DFT results

With PBEsol on r²SCAN+rVV10 geometries, we obtain for a shorted capacitor of polar (Pca21) Hf0.5Zr0.5O2 (001) between Mo(110) electrodes (8 cation planes thick, ordered alloy, bcc Mo strained to fit the film, single domain, polarization counted from cubic fluorite, with In in place of all the outermost cations and 1/2 O removed for each outermost cation at its top interface) (remark: not checked against measurements; an interface reacted; such voltages were far off in lab checks, mostly with the wrong sign) a (φn^top − φn^bottom)/e at zero displacement field of 1.45 V.

Calculations on a shorted capacitor of polar (Pca21) Hf0.5Zr0.5O2 (001) between Ti-ended TiN(111) electrodes (8 cation planes thick, ordered alloy, rock-salt TiN strained to fit the film, abrupt single-domain model, polarization counted from cubic fluorite, with 1/2 O removed and 1/2 N added for each outermost cation at its top interface) with PBEsol on r²SCAN+rVV10 geometries (remark: not checked against measurements; such voltages were far off in lab checks, mostly with the wrong sign) yield a (φn^top − φn^bottom)/e at zero displacement field of 0.13 V.